First-principles data

crystal & symmetry & observed & functional & remark & result \\
\hline
Fe2Ni2S & I4/m & - & r2SCAN meta-GGA & - & largest atomic moment 3.27 μB; magnetisation 1.25 T; size of the spin polarisation at Fermi level 6 %; lead of parallel spins over the best other order 33 meV per magnetic atom \\
hexagonal iron silicide (FeSi) & P6/mmm & FeSi (phase not stated): saturation moment per atom 0.1 μB (5 K, disordered alloy, per Fe atom, magnetisation measurements) & r2SCAN meta-GGA & - & largest atomic moment 1.67 μB; magnetisation 0.00 T; size of the spin polarisation at Fermi level 0.00 %; lead of parallel spins over the best other order -22 meV per magnetic atom \\
orthorhombic intermetallic La$_{3}$Co & Pnma & - & r2SCAN meta-GGA & - & largest atomic moment 0.08 μB; magnetisation 0.04 T; size of the spin polarisation at Fermi level 25 % \\
Ba2CaCu2Si2 & P-3m1 & - & r²SCAN+rVV10 & - & largest atomic moment 0.06 μB; magnetisation 0.05 T \\
Li4Ni(PO4)2 & P21/c & - & r²SCAN+U & the magnetic order is undecided & largest atomic moment 1.69 μB; magnetisation 0.00 T; lead of parallel spins over the best other order 0.0 meV per magnetic atom \\
monoclinic erbium tungsten molybdenum oxide (Er$_{8}$WMo$_{7}$O$_{24}$) & P2$_{1}$/c & - & r²SCAN+U & 4f moments left out & largest atomic moment 1.68 μB; magnetisation 0.00 T; lead of parallel spins over the best other order -54 meV per magnetic atom \\
Ti5Tc4Co2 & Cmcm & - & r2SCAN meta-GGA & - & largest atomic moment 1.14 μB; magnetisation 0.00 T; size of the spin polarisation at Fermi level 0.00 %; lead of parallel spins over the best other order -20 meV per magnetic atom \\
rhombohedral scandium nickel platinum silicide (Sc$_{6}$Ni$_{13}$Pt$_{3}$Si$_{7}$) & R3m & - & r2SCAN meta-GGA & the magnetic order is undecided & largest atomic moment 0.04 μB; magnetisation 0.03 T; size of the spin polarisation at Fermi level 2 % \\